Calculated properties

m-zirconia, substitutional Ir on the Zr site, spin-1 center in the +1 charge state, symmetry close to C1; DD-PBE0 on HSE06 geometries (remark: the ground state is unsure); total spin-up minus spin-down population of the Ir atoms: 1.24 electrons; total spin-up minus spin-down population of the O atoms: 0.73 electrons; total spin-up minus spin-down population of the Zr atoms: 0.03 electrons